Within r²SCAN+rVV10, Ge3Te2S6 (#66) is found to have an energy width ΔE of the transparent range above the lowest plasmon resonance of 1.11 eV, a width of the energy window where the principal components of Re ε differ in sign of 1.72 eV, a CIELAB chroma of 23, a lightness L* of 51, an a* of 17 and a color coordinate b* of 15. Within HSE06, BeCdAs4 (Pc) is found to have a calculated band gap of 1.31 eV.